With ωB97M-V//ωB97X-D3(BJ), we obtain for gaseous BCl2Br (name: bromodichloroborane) a vertical IE of 11.03 eV and an AIE of 10.79 eV.